First-principles data

When an O atom (bonded to 2 In and 2 Zn; 3.02 Å from the defect) at an O vacancy holding one H (charge +1; as H on metal; the missing O was bonded to 2 In and 1 Ga; nearest metals Ga at 1.6 Å, In at 2.1 Å, In at 2.9 Å, In at 3.1 Å and Ga at 3.2 Å) in amorphous mixed oxide of indium, gallium and zinc in the atomic proportions 4:2:3 is calculated with LAK on r²SCAN geometries (remark: such values missed their lab check; a learned potential made the glass), the nuclear quadrupole coupling constant C_Q of ¹⁷O is -3.15 MHz.
We ran HSE06 on r²SCAN geometries on an O atom (bonded to 1 In, 1 Ga and 2 Zn; 2.64 Å from the defect) at an O vacancy (charge +2; the missing O was bonded to 1 In and 2 Ga; nearest metals In at 2.1 Å, Ga at 2.6 Å, Ga at 2.7 Å, Ga at 2.8 Å and Zn at 3.0 Å) in amorphous InGaZnO$_4$ (remark: such values missed their lab check; a learned potential made the glass; includes a lasting rearrangement of the glass) and found that its nuclear quadrupole coupling constant C_Q of ¹⁷O is 2.40 MHz.